Q: What does r2SCAN meta-GGA give for tetragonal Ni₁₂Sn₃As in #123?
A: The As 4s orbital occupancy per atom is 1.7, the occupied As 4s band center relative to the Fermi level is -12.71 eV, the As 4p orbital occupancy per atom is 3.7 and the occupied As 4p band center relative to the Fermi level is -5.81 eV.

Task: estimate the r2SCAN meta-GGA result for orthorhombic BaCu₂Zn in #59.
Answer: minimum Cu–Zn interatomic distance 2.48 Å and minimum Ba–Cu interatomic distance 3.12 Å

Task: estimate the r2SCAN meta-GGA result for SrNbGe3 in P63/mmc.
Answer: spectral reflectance R(λ) at 450 nm 49 %, spectral reflectance R(λ) at 550 nm 47 %, spectral reflectance R(λ) at 633 nm 53 % and spectral reflectance R(λ) at 650 nm 53 %

Q: What does r2SCAN meta-GGA give for BaPa4O10 in I4/mmm?
A: The EFG tensor eigenvalue V_zz for Ba is -22.9 ×10²¹ V/m², the asymmetry parameter of the electric field gradient at Ba is 0.00, the absolute value of the nuclear quadrupole coupling constant of barium is 131 MHz and the highest-frequency Ba NQR line is 65.3 MHz.